1. OH⁻ attack on a Si(GeH₃)(SiH₃)(OH)-GeH₃ cluster representing SiGe with Si–Ge bond rupture in aqueous medium, associative pathway, 3 additional explicit waters, etchant concentration 1 mol/L: r2SCAN-D4/SMD//B3LYP-D4 (remark: this method missed its lab check; the change with temperature is unreliable; ωB97M-V's barriers for Ge and SiGe are far above those from measured etch rates) lg(k/s⁻¹) per bond from Eyring theory at 80 °C and c(etchant) = 1 mol/L 3.6
2. alpha-aluminum oxide, yttrium substituting for aluminum paired with an oxygen interstitial, charge 0, atom: O with 1 O at 1.43 Å and 3 Al at 1.85 to 1.97 Å, bonded to the defect's own O: DFT-r2SCAN net Bader charge on O in the ground state -0.96 e, defect-induced change in the Bader charge on oxygen 0.71 e
3. OH⁻ attack on a SiF₃-OSiH₃ cluster representing SiO₂ with Si–O bond rupture in aqueous medium, no additional explicit waters, 1 M etchant, associative pathway: ωB97M-V/C-PCM//B3LYP-D4 (remark: this method missed its lab check; no saddle was found, so a constrained structure stands in for it; with so few waters the separated reactants lie too high, so the etchant seems too reactive) Gibbs free energy of the first transition state (Si-O bond formation) relative to the separated reactants at 25 °C 17.0 kJ/mol
4. trinickel silicide (Ni₃Si) in Pm3̄m, no. 221, osmium substituting for silicon, chemical-potential range limited by precipitation of the pure elements or by vacancies forming spontaneously, without other compounds as competing phases: DFT-r2SCAN (remark: not checked against measurements) heat of solution of bulk osmium at the Ni-rich limit 1.40 eV, heat of solution of bulk osmium at the Si-rich limit 3.14 eV
5. IGZO (InGaZnO₄) in P2/m, no. 10, aluminum substituting for zinc paired with the zinc vacancy, ordered cation arrangement, net magnetization 1 μB (q = 0), 0 μB (q = -1): r2SCAN + one-dimensional multiphonon theory with HSE06 coupling (remark: one charge is never the lowest (negative U); from an extrapolated curve; such values missed their lab check badly, and real capture can be far faster) hole trapping cross-section at 300 K, direct multiphonon mechanism, trap charge -1 before capture 4.5e-15 cm²
6. •Ga≡N3 defect near the interface of SiO₂ on polar-face GaN, 0.7 Å into the GaN from interface 1, the Ga face, (0001), of GaN against SiO2, total charge 0, reaction: among the atoms of Ga• + H2S, a step that breaks Ga-O, Ga-O and S-H and forms Ga-H and Ga-S: LC-ωPBE (remark: one path at one site in one model; a more direct path may be much lower; the top is that of the reactants' approach, before the bond breaks; more than one step, with one saddle converged; not checked against measurements) saddle-point energy relative to the neutral dangling bond and H₂S at infinite separation 1.48 eV
7. silicon (100) surface in the 2×1 reconstruction with one chlorine atom bonded to each dimer atom, Si atom (in SiH2; bonded to 2 H, and to Cl and Si of the surface) of reacted SiH2 (turned into ClH2Si (with Cl from the slab, on Si)), surface coverage 0.85 nm⁻²: r2SCAN ΔSCF on r2SCAN+rVV10 geometries (remark: not checked against measurements; other products may be lower) XPS chemical shift of Si 2p3/2 vs. Si bonded to 2 H in SiH₂(g) -2.12 eV, ΔBE_initial(Si 2p3/2) vs. Si bonded to 2 H in SiH₂(g) 0.86 eV, final-state contribution to the Si 2p3/2 core-level shift relative to Si bonded to 2 H in gas-phase SiH₂ -2.98 eV
8. Co in P63/mmc, free-standing 1.1 nm thick (11-20) film, 9 atomic layers: DFT-PBEsol (remark: this method missed its lab check on elements' work functions) work function 4.54 eV